Calculated properties

Crystal	Space group	System	Method	Remark	Result
HfNi4As2	P42/mnm	r2SCAN structure	LAK	-	Sharvin conductance per unit area through the (001) plane 0.729 ×10¹⁵ S/m²; Sharvin conductance per unit area through the (100) plane 0.554 ×10¹⁵ S/m²; Sharvin conductance per unit area through the (110) plane 0.562 ×10¹⁵ S/m²; Sharvin conductance per unit area through the (101) plane 0.693 ×10¹⁵ S/m²; Sharvin conductance per unit area through the (111) plane 0.664 ×10¹⁵ S/m²
the reaction Cu(dmap)2* → Cu(CH3N(CH3)CH2C(CH3)O)(dmap)* + H* on Al-terminated θ-CuAl2(001) precovered with 3.8 CH3 per nm²	-	1.83 nm² cell, dmap: 1-dimethylamino-2-propoxide	harmonic transition-state theory on r²SCAN+rVV10//rev-vdW-DF2	the same calculation in rev-vdW-DF2 missed its lab check on clean surfaces' barriers; the surface itself rearranges; the layer rearranges into a higher form than its reference, and a lower one may exist; the barrier may be too high, as the path starts above the reactants' lowest state; the search may have missed a lower arrangement of the layer; may be too fast, as any rise to the separated fragments isn't counted	log10(k_1/s⁻¹), forward step, T = 200 °C -4.1; log10(k_1/s⁻¹), forward step, T = 300 °C -0.9; log10(k_1/s⁻¹), forward step, T = 400 °C 1.3
polar orthorhombic (Pca21) Hf0.5Zr0.5O2 with Sc on 6.25% of the cation sites and compensating vacancies on 1.56% of the O sites	-	(001) film at 0% biaxial strain, one quasi-random Hf15Zr15Sc2O63 cell, single domain, axis 1 the long one and 3 along the polarization as counted from fluorite	r²SCAN+rVV10	not checked against measurements	C11 380 GPa; C22 394 GPa; C33 392 GPa; C23 131 GPa; C13 116 GPa; C12 151 GPa
gas-phase reaction Ta((CH₃)₃CN)(N(CH₃)₂)3 + NH₃ → Ta((CH₃)₃CNH)(N(CH₃)₂)3(NH₂)	-	-	transition-state theory with Eckart tunneling on r²SCAN-D4//ωB97X-D3(BJ)	not checked against measurements; may be far slower at low pressure	common logarithm of the high-pressure limiting rate coefficient in cm³ molecule⁻¹ s⁻¹ at 100 °C -19.4; common logarithm of the high-pressure limiting rate coefficient in cm³ molecule⁻¹ s⁻¹ at 200 °C -18.3; common logarithm of the high-pressure limiting rate coefficient in cm³ molecule⁻¹ s⁻¹ at 300 °C -17.5; common logarithm of the high-pressure limiting rate coefficient in cm³ molecule⁻¹ s⁻¹ at 400 °C -16.8
gas-phase dissociative electron attachment e⁻ + Y(iPr-fmd)2 → Y(iPr-fmd) + iPr-fmd⁻	-	iPr-fmd: N,N'-diisopropylformamidinato	r²SCAN-D4//ωB97X-D3(BJ)	not checked against measurements	thermodynamic threshold (T = 0 K) 2.97 eV
gaseous LaI2	-	name: lanthanum diiodide	CCSD(T)//ωB97X-D3(BJ)	not checked against measurements	adiabatic ionisation potential (AIP) 5.93 eV; EA (adiabatic) 1.68 eV
gas-phase dissociation RuEt(CO)2 → RuEt(CO) + CO	-	-	B2GP-PLYP-D3(BJ)//ωB97X-D3(BJ)	not checked against measurements	BDE(0 K) 1.96 eV
amorphous InGaZnO4	-	O atom (bonded to 1 In and 2 Ga; 2.89 Å from the defect) at an O vacancy (charge +2; the missing O was bonded to 2 In and 1 Ga; nearest metals In at 2.3 Å, Ga at 2.9 Å, In at 3.0 Å, Ga at 3.7 Å and Ga at 3.8 Å)	DFT (r2SCAN)	not checked against measurements; a learned potential made the glass; without the cell's charged background, about 0.2 eV higher per unit of positive charge; with the core hole its sign may differ	initial-state contribution to the O 1s binding energy shift from the average over O atoms in the defect-free film 0.22 eV; change in the atom's initial-state O 1s binding energy on introducing the defect 0.47 eV
phosphorus-containing Σ = 13 (431)[-111] symmetrical tilt boundary in body-centred cubic Mo	-	solute concentration per unit boundary area: 0.99 nm⁻²	DFT (r2SCAN)	this method missed its lab check	minimum segregation energy over all sites, relative to the most stable bulk Mo site (negative if bound) -1.50 eV
substitutional Cu on the Al sublattice at the Σ9 (221)/[1-10] STGB in CsCl-type RuAl	-	on the Al site under the strongest compression, 1 solute/0.80 nm²	DFT (r2SCAN)	not checked against measurements	segregation energy from substitutional solution in the RuAl bulk (negative when the solute is bound) -0.12 eV
α-quartz SiO₂	#154	O–H complex (Oᵢ–Hᵢ), charge -1, atom: O with 2 Si at 1.58 to 1.72 Å, part of the defect	HSE06 ΔSCF on r²SCAN geometries	such values missed their lab check	ΔBE(O 1s) vs. defect-free bulk -2.65 eV
polar orthorhombic ZrO₂	-	interstitial Ru atom	DFT (r2SCAN)	this charge state isn't settled	nearest-neighbor Ru-O distance (charge state +5) 1.90 angstrom; nearest-neighbor Ru-O distance (charge state +4) 1.91 angstrom; nearest-neighbor Ru-O distance (charge state +3) 1.96 angstrom; nearest-neighbor Ru-O distance (charge state +2) 2.02 angstrom; nearest-neighbor Ru-O distance (charge state 0) 2.03 angstrom; nearest-neighbor Ru-O distance (charge state -2) 2.01 angstrom